Calculated properties

Crystal, Case, Theory, Remark, Result
Cl at the Cu(111)/TaN(0001) coincidence interface with Ta-terminated WC-type TaN, "substituting on the most open Cu site, one solute atom per 0.66 nm², matched at 4:3 surface cells, rotated by 30°, TaN strained by -0.6% and -0.6%", r²SCAN, "not checked against measurements; an idealized interface, with no sites tried inside the TaN", "ΔE_seg (bulk Cu substitutional reference, negative = exothermic segregation) -0.53 eV"
fcc Cu Σ19(331)[1-10] STGB containing a solute Al atom, "Cu substitutional site, 1.8 Å off the boundary plane, 1 solute/1.11 nm²", r²SCAN, this method missed its lab check, "ΔE_seg (bulk Cu substitutional reference, negative = exothermic segregation) 0.01 eV"
Zr at the Cu(111)/TiN(111) coincidence interface with Ti-terminated TiN, "solute coverage 1 atom per 0.66 nm², 4:3 coincidence cell, 30° rotation, TiN strained -2.4% and -2.4%", GGA-PBEsol, "not checked against measurements; an idealized interface, with no sites tried inside the TiN", "lowest segregation energy, referenced to a substitutional site in bulk Cu (negative values favour segregation) -0.11 eV"
Ti at the coincidence interface of Cu(111) with C-terminated 3C-SiC(-1-1-1), "substituting on the most open Cu site, one solute atom per 0.72 nm², matched at 13:9 surface cells, rotated by 13.9°, SiC strained by -1.4% and -1.4%", r²SCAN, "not checked against measurements; an idealized interface, with no sites tried inside the SiC", "ΔE_seg (bulk Cu substitutional reference, negative = exothermic segregation) -0.13 eV"
Bi at the Cu(111)/α-Al2O3(0001) coincidence interface with O-terminated α-Al2O3, "solute occupying an Cu site 2.8 Å from the interface plane, one per 0.72 nm², surface cells matched 13:4, rotated by 13.9°, Al2O3 strained -4.2% and -4.2%", r²SCAN, "not checked against measurements; an idealized interface, with no sites tried inside the Al2O3; the host has moments that may be an artifact", "ΔE_seg (bulk Cu substitutional reference, negative = exothermic segregation) -0.43 eV"
In at the Cu(111)/bcc Ta(110) coincidence interface, "substituting on the most compressed Cu site, one solute atom per 0.78 nm², matched at 14:10 surface cells, rotated by 10.2°, Ta strained by 3.1% and -2.7%", r²SCAN, "not checked against measurements; an idealized interface, with no sites tried inside the Ta", "ΔE_seg (bulk Cu substitutional reference, negative = exothermic segregation) 0.15 eV"